When tetragonal LaPtGa3 in I4mm, #107 is calculated with DFT (PBEsol), the density of states N(E) averaged over approximately E_F ± 0.2 eV is 0.461 states/eV per atom, the Hill shear modulus is 39.43 GPa, the VRH Young's modulus is 104.5 GPa, the c11 is 144.0 GPa, the c12 is 63.79 GPa and the c13 is 83.45 GPa. When tetragonal HfTi2Al4(101) in I4/mmm, #139 (12.4 Å film) is calculated with HISS, the density of states N(E) averaged over approximately E_F ± 0.2 eV is 0.492 states/eV per atom. When tetragonal MgY2Se3(110) in I4/mmm, #139 (11.2 Å film) is calculated with DFT (PBEsol), the density of states N(E) averaged over approximately E_F ± 0.2 eV is 0.402 states/eV per atom. We ran DFT (r2SCAN) on a film, in (0001) orientation, of MnIr2Al4 (about 13 Å thick (on the ordered crystal's own axes)) and found that its density of states N(E) averaged over approximately E_F ± 0.2 eV is 0.382 states/eV per atom, its spin polarization ratio near the Fermi energy is -45.82 % and its maximum local spin moment is 3.493 μB. When the (001) surface of Zr2AuC in Cmcm (7.0 Å film) is calculated with r²SCAN+SOC, the density of states N(E) averaged over approximately E_F ± 0.2 eV is 0.808 states/eV per atom. We ran DFT (LDA) on orthorhombic VMo2(010) in Cmcm, #63 (19.5 Å film) (remark: doubtful: the k-mesh, or the interpolation on it, may be too coarse) and found that its density of states N(E) averaged over approximately E_F ± 0.2 eV is 0.695 states/eV per atom. When the (100) surface of W2RuPt in I4/mmm (3.9 Å film) is calculated with DFT (LDA), the density of states N(E) averaged over approximately E_F ± 0.2 eV is 0.814 states/eV per atom. When monoclinic PtAg2(001) in P2/m, #10 (12.3 Å film) is calculated with WC, the density of states N(E) averaged over approximately E_F ± 0.2 eV is 0.406 states/eV per atom.